Within HSE06, the (100) face of MoZr2Ge2 (space group P4/mbm, tetragonal) (t_film = 13.6 Å) (remark: doubtful: it includes the strain energy of another functional's geometry) is found to have a surface energy σ of 2.49 J/m². The (010) face of Al4Ni2HfY (space group Amm2, orthorhombic) (t_film = 10.1 Å) was studied in AM05 (remark: doubtful: it includes the strain energy of another functional's geometry), where its surface energy σ equals 2.06 J/m². Within GGA-PBEsol, the (001) face of AgYS2 (space group C2/m, monoclinic) (t_film = 12.2 Å) is found to have a surface energy σ of 1.04 J/m². The (100) face of CuAu3 (space group I4/mmm, tetragonal) (t_film = 5.9 Å) was studied in r²SCAN, where its surface energy σ equals 1.20 J/m². Within MS-PBEl, the (101) face of ordered MgIn0.8Al0.2 (space group P4/mmm, tetragonal) (t_film = 9.4 Å) (remark: doubtful: it includes the strain energy of another functional's geometry) is found to have a surface energy σ of 0.71 J/m². Within GGA-PBEsol, the (010) face of NdO2 (neodymium dioxide) (space group C2/m, monoclinic) (t_film = 8.0 Å) is found to have a surface energy σ of 0.98 J/m². The (001) face of InMgCa (space group Pnma, orthorhombic) (t_film = 17.5 Å) was studied in r²SCAN+SOC (remark: doubtful: it includes the strain energy of another functional's geometry), where its surface energy σ equals 0.84 J/m². The (110) surface of TiNbCN (space group C2/m) (7.8 Å film) was studied in vdW-DF3-opt1 (remark: doubtful: it includes the strain energy of another functional's geometry), where its surface energy σ equals 2.60 J/m².